DFT results

[DFT (r2SCAN)] Sm₂US₅ (space group Pnma): b-axis hole effective mass = 1.1 m_e, effective mass of holes in the c direction = 7.0 m_e, hole mass along the a-axis = 30 m_e
[DFT (r2SCAN)] CaC2-type BaO₂: hole effective mass in the ab plane = 5.8 m_e, effective mass of holes in the c direction = 1.5 m_e